interstitial O near the interface of SiO₂ with Al₀.₂₅Ga₀.₇₅N of either polarity, 0.5 Å into the amorphous SiO2 from interface 2, the N face, (000-1), of Al0.25Ga0.75N against SiO2, bonded to 1 Ga + 1 Si at charge +2, bonded to 1 Ga + 1 Si at charge -2 / HSE (remark: one site in one model; includes a wider rearrangement of the stack; the defect moves or rebonds away from this site; not converged with the cell's size; this method missed its lab check) / transition level above valence band of Al0.25Ga0.75N (+2/+1): 0.37 eV / transition level below conduction band of Al0.25Ga0.75N (+2/+1): 3.35 eV / transition level above valence band of amorphous SiO2 (+2/+1): 1.22 eV / transition level below conduction band of amorphous SiO2 (+2/+1): 6.25 eV